DFT results

[r²SCAN+rVV10] slab model of the monoclinic Hf0.5Zr0.5O2 (110) surface (P21/c, free-standing, 8 cation layers), Hf/Zr in alternate layers, double-sided adsorption, 1 HCl per side, cell area 38 Å² (remark: not checked against measurements; sensitive to the arrangement of H): mean bond length in cation layer 7 (counted from the face with the higher vacuum level) = 2.139 Å, mean bond length in cation layer 8 (counted from the face with the higher vacuum level) = 2.131 Å